Computed values

r²SCAN+rVV10 gives the removal of one surface atom as SiBr4(g) on initially bare NiSi(010), in the setting Pnma, whose b is the shortest axis, after adsorbing 10.6 Br per nm² (1.13 nm² cell) (remark: not checked against measurements; a rebuilt layer, which a real surface needn't reach; an upper bound; the starting surface has a lower form) a removal energy at the easiest site found, with any ligands taken from the surface of 0.75 eV.
scalar-relativistic r²SCAN gives an isolated pair of neutral O and Ta atoms (lowest electronic state found, the interaction energy over the bare nuclei's repulsion) (remark: not checked against measurements; lacks spin-orbit coupling, which matters here) a screening function at r = 0.8 Å of 0.0136, a screening function at r = 0.9 Å of 0.00847, a screening function at r = 1 Å of 0.00511, a screening function at r = 1.1 Å of 0.00283, a screening function at r = 1.2 Å of 0.00120 and a screening function at r = 1.3 Å of 5.24e-05.